Computed values

| Compound | Space group | Case | Method | Remark | Result |
|---|---|---|---|---|---|
| wurtzite SnC | P63mc | - | rev-vdW-DF2 | - | volume 16.2 Å³ per atom |
| Cs2AuScCl6 | P-3m1 | - | DFT-PBE | doubtful | mean electron mass 0.86 electron masses |
| Y2HfO5 | Cmcm | - | DFT-PBE | - | density 5.778 g/cm³; mean distance to the nearest neighbour 2.120 Å; lattice constant a 4.107 Å; lattice constant b 11.22 Å; lattice constant c 10.88 Å; mean distance from the Hf site to its 2 nearest neighbours 2.025 Å |
| TaNb2N3 | P-6m2 | -3% biaxial strain in the (0001) plane | PET-OMat-S (machine-learned potential) | - | volume 10.5 Å³ per atom |